Computed values

According to transition-state theory on rev-vdW-DF2//r2SCAN+rVV10, the reaction C3H9Si* + H2 → C3H10Si + H* at a full inhibitor layer of (dimethylamino)trimethylsilane (bound by SiMe3(NMe2) + H* → SiC3H9* + C2H7N; 3.4 per nm²) on a-TiO₂ with a surface OH coverage of 4.1 per nm² (1.46 nm² supercell, gas pressure 10 Pa) (remark: r2SCAN+rVV10 missed its lab check on layers' densities and losses; one patch of a glass that a learned potential made; with estimated vibrations) has a log10 of the rate constant from the adsorbed state in s⁻¹ at 250 °C of -10.0. According to transition-state theory on rev-vdW-DF2//r2SCAN+rVV10, the reaction [C2H3O2]* + AlMe2(OiPr) → Me* + [C2H3O2]AlMe(OiPr) (AlMe2(OiPr) = isopropoxodimethylaluminium) at a full inhibitor layer of acetic acid (bound by AcOH + OH* → C2H3O2* + H2O; 3.4 per nm²), less one molecule per cell, on amorphous SiO2 with 4.1 OH per nm² (1.45 nm² cell, gas at 10 Pa) (remark: not checked against measurements; a higher saddle may lie on the way; an unconfirmed saddle; one patch of a glass that a learned potential made; the slab has a lower form; with estimated vibrations) has a log10 of the rate constant from the adsorbed state in s⁻¹ at 250 °C of -2.3. At the transition-state theory on optB88-vdW//r2SCAN+rVV10 level, the reaction [CH3S]* + HfCp(NMe2)3 → NMe2* + [CH3S]Hf(C5H5)(NMe2)2 (HfCp(NMe2)3 = (cyclopentadienyl)tris(dimethylamido)hafnium) at a full inhibitor layer of methanethiol (bound by MeSH → CH3S* + ½ H2; 6.1 per nm²), less one molecule per cell, on Cu(111) (clean surface) (1.48 nm² supercell, gas pressure 10 Pa) (remark: not checked against measurements; with estimated vibrations) shows a log10 of the rate constant from the adsorbed state in s⁻¹ at 250 °C of -2.8. According to transition-state theory on ωB97M-V//r2SCAN+rVV10, the reaction N-H* + B2H6 → N-B2H5* + H2 on amorphous Si₃N₄ with 4.3×10¹⁴ cm⁻² NH₂ and 4.3×10¹⁴ cm⁻² NH (1.16 nm² supercell, gas pressure 10 Pa) (remark: r2SCAN+rVV10 missed its lab check on sticking probabilities; a higher saddle may lie on the way; its edge-sharing tetrahedra may be unusually reactive; one patch of a glass that a learned potential made; other bonds change too; the saddle may be that of another motion; the slab has a lower form; with estimated vibrations) has a log10 of the rate constant from the adsorbed state in s⁻¹ at 250 °C of -7.5.